Calculated properties

## YWO4 in No. 65
r²SCAN+U results
calculated density: 7.13 g/cm³

## Hf4TaN4 in No. 87
DFT-r2SCAN results
calculated density: 14.04 g/cm³
decomposition energy ΔEd (compound minus competing phases): 74 meV atom⁻¹
cohesive energy Ec: 7.47 eV/atom
DOS at EF: 0.27 per eV per atom

## CoRuP2 in No. 31
DFT-r2SCAN results
calculated density: 7.35 g/cm³
decomposition energy ΔEd (compound minus competing phases): 25 meV atom⁻¹
cohesive energy Ec: 5.01 eV/atom
DOS at EF: 0.24 per eV per atom

## TiGeTe in No. 129
DFT-r2SCAN results
calculated density: 6.32 g/cm³
decomposition energy ΔEd (compound minus competing phases): 14 meV atom⁻¹
cohesive energy Ec: 4.23 eV/atom
DOS at EF: 0.30 per eV per atom

## Sc4CoRu3 in No. 139
DFT-r2SCAN results
calculated density: 6.95 g/cm³
decomposition energy ΔEd (compound minus competing phases): 8 meV atom⁻¹
cohesive energy Ec: 5.47 eV/atom
DOS at EF: 0.65 per eV per atom

## Hf7Ta2C6Te3 in No. 193
DFT-r2SCAN results
calculated density: 12.39 g/cm³
decomposition energy ΔEd (compound minus competing phases): 131 meV atom⁻¹
cohesive energy Ec: 7.13 eV/atom
DOS at EF: 0.25 per eV per atom

## Ta3Ru in No. 129
DFT-r2SCAN results
calculated density: 15.91 g/cm³
decomposition energy ΔEd (compound minus competing phases): 16 meV atom⁻¹
cohesive energy Ec: 7.84 eV/atom
DOS at EF: 0.43 per eV per atom

## K2SrCu2Ge2Se6 in C2
DFT-r2SCAN results
calculated density: 4.11 g/cm³
decomposition energy ΔEd (compound minus competing phases): 23 meV atom⁻¹
cohesive energy Ec: 3.55 eV/atom

## LiSi6N4 in No. 9
DFT-r2SCAN results
calculated density: 2.67 g/cm³
decomposition energy ΔEd (compound minus competing phases): 66 meV atom⁻¹
cohesive energy Ec: 5.28 eV/atom

## LiBSe2 in No. 115
r²SCAN+rVV10 results
calculated density: 4.17 g/cm³
decomposition energy ΔEd (compound minus competing phases): 134 meV atom⁻¹
cohesive energy Ec: 3.87 eV/atom

## HgCdTeSe in No. 24
r²SCAN+rVV10 results
calculated density: 6.83 g/cm³
decomposition energy ΔEd (compound minus competing phases): 46 meV atom⁻¹
cohesive energy Ec: 2.20 eV/atom

## Ba4Ga2TiTeO12 in No. 166
HSEsol results
calculated density: 7.01 g/cm³
decomposition energy ΔEd (compound minus competing phases): 23 meV atom⁻¹

## Cs2TeSe2 in No. 36
r²SCAN+rVV10 results
calculated density: 4.76 g/cm³
decomposition energy ΔEd (compound minus competing phases): -58 meV atom⁻¹
cohesive energy Ec: 2.93 eV/atom

## NiAl3Si2O10 in No. 2
DFT-r2SCAN results
calculated density: 3.99 g/cm³
decomposition energy ΔEd (compound minus competing phases): 27 meV atom⁻¹
cohesive energy Ec: 6.15 eV/atom

## Sc12V8C19 in R-3m
DFT-r2SCAN results
calculated density: 4.41 g/cm³
decomposition energy ΔEd (compound minus competing phases): 11 meV atom⁻¹
cohesive energy Ec: 6.54 eV/atom
DOS at EF: 0.31 per eV per atom

## SiBrCl in No. 63
r²SCAN+rVV10 results
calculated density: 2.41 g/cm³
decomposition energy ΔEd (compound minus competing phases): 81 meV atom⁻¹
cohesive energy Ec: 3.45 eV/atom

## Ta4Ni48Ge12C in No. 65, no spin
DFT-r2SCAN results
calculated density: 10.02 g/cm³
cohesive energy Ec: 4.98 eV/atom
DOS at EF: 0.366 per eV per atom

## MnVO4 in No. 109
r²SCAN+U results
calculated density: 4.91 g/cm³

## Ba3Hf5O13 in No. 119
DFT-r2SCAN results
calculated density: 8.36 g/cm³
decomposition energy ΔEd (compound minus competing phases): 51 meV atom⁻¹
cohesive energy Ec: 7.21 eV/atom

## Ag2CdGeSe2S2 in Fmm2
DFT-r2SCAN results
calculated density: 5.24 g/cm³
decomposition energy ΔEd (compound minus competing phases): 17 meV atom⁻¹
cohesive energy Ec: 3.10 eV/atom

## Cu2MnTi3Se8 in R-3m
DFT-r2SCAN results
calculated density: 5.44 g/cm³
decomposition energy ΔEd (compound minus competing phases): 10 meV atom⁻¹
cohesive energy Ec: 4.24 eV/atom
DOS at EF: 0.28 per eV per atom

## Sc2TeS2 in No. 43
DFT-r2SCAN results
calculated density: 3.88 g/cm³
decomposition energy ΔEd (compound minus competing phases): 55 meV atom⁻¹
cohesive energy Ec: 5.14 eV/atom

## YbCoSi in No. 62
DFT-r2SCAN results
calculated density: 8.91 g/cm³
decomposition energy ΔEd (compound minus competing phases): 59 meV atom⁻¹
cohesive energy Ec: 4.34 eV/atom
DOS at EF: 1.31 per eV per atom

## In18GeSb6S35 in No. 6
HSEsol results
calculated density: 4.87 g/cm³